{"compound": "C-type Y₂O₃", "system": "complex of Y-site Ge and O-site F (Ge_Y–F_O), charge -1, spin 1/2, on the Y site with 6 O at a mean 2.28 Å, about C1 symmetry, nucleus: O with 1 Ge at 1.92 Å and 3 Y at 2.26 to 2.42 Å, 1.92 Å from the atom with the most spin", "method": "DFT-HSE06", "principal ¹⁷O hyperfine value (smallest in size) [MHz]": 2.47, "principal ¹⁷O hyperfine value (middle in size) [MHz]": 2.70, "principal ¹⁷O hyperfine value (largest in size) [MHz]": -18.2, "core-polarization part of the isotropic ¹⁷O hyperfine coupling [MHz]": 4.81}